Calculated properties

Crystal, Symmetry, Case, Method, Remark, Result
CsSnGaF6, P1, "[001] axis strained by -3.6%, remaining dimensions unchanged", CAM-B3LYP, doubtful: this method may have relaxed the cell to another structure than the given one; without LO-TO splitting, highest phonon wavenumber at q = 0 (without LO–TO splitting) 578 1/cm
Au7Co, Fm-3m, -, HISS, not the ground state, net magnetization 0.25 μB/atom
ZnIn2, I4/mcm, -, vdW-DF-cx, -, density of electronic states g(E) within roughly 0.2 eV on either side of the Fermi level 0.374 states/eV per atom
Lu3ScC2Cl4, Pm, -, LAK, doubtful: it includes the strain energy of another functional's geometry, ΔH_mix relative to Lu2CCl2 (R-3m) and Sc2CCl2 (R-3m) 5.100 meV atom⁻¹